DFT results

| Crystal | Symmetry | Case | Functional | Remark | Result | experiment |
|---|---|---|---|---|---|---|
| Sn5MnSr4O16 | C2/m | - | r2SCANh | - | formation energy -2.21 eV per atom | - |
| Pb3ZrTi2O9 | Pmm2 | Al on Ti's site | the study of a defect (r2SCAN, against HSE06's band edges, with one trapped carrier's self-interaction removed) | - | defect's formation energy in mid-gap, under the growth that favours it 0.01 eV | - |
| GaSrN(110) | P4/nmm | - | DFT-r2SCAN | - | surface energy 0.51 J/m² | - |
| Ba3La8EuF32 | P1 | - | PBE0 | - | density 5.88 g/cm³; energy above competing phases 19 meV/atom | - |
| Ca3CrZr4As8O32 | I-42m | - | B3LYP | the magnetic order is undecided | largest atomic moment 3.27 μB; magnetisation 0.08 T | - |
| BaRhBi2 | Cmcm | - | r2SCAN+rVV10 | - | shear modulus 23 GPa; Young's modulus 62 GPa | - |
| CuCrO4 | Cmcm | - | r2SCAN+U | - | bulk modulus 82 GPa | - |
| Ag2MgGeS4 | Pc | - | DFT-HSE06 | - | theoretical least direct gap 2.57 eV | - |
| LaC2IO6 | C2/c | - | r2SCAN+rVV10 | - | volume 14.9 Å³ per atom | - |
| InZn2PN4 | Pc | - | r2SCAN+rVV10 | - | shear modulus 86 GPa; Young's modulus 223 GPa | - |
| PtCuZn2 | Pmmn | (001) surface | the study of adsorption in HSE06 (starting from r2SCAN's structures) | - | adsorption energy of CO by HSE06 -0.753 eV | - |
| 1T-RhTe2 | P-3m1 | - | r2SCAN+rVV10 | - | density 8.24 g/cm³; energy above competing phases 37 meV/atom; cohesive energy 4.02 eV/atom; states at Fermi level 0.53 per eV per atom | density 8.26 g/cm³ (X-ray density) |
| Li2FeGaO4 | Pc | - | DFT-r2SCAN | - | density 3.88 g/cm³; energy above competing phases 4 meV/atom; cohesive energy 4.79 eV/atom | - |
| Bi4Pb5(100) | C2/m | - | r2SCAN+rVV10 | perhaps lowered by a distortion | surface energy 0.43 J/m² | - |
| Ru2Ir | Cmcm | - | DFT-r2SCAN | - | formation energy -0.06 eV per atom | - |
| Au2Sr5O8(101) | I4/mmm | - | DFT-r2SCAN | - | surface energy 0.83 J/m² | - |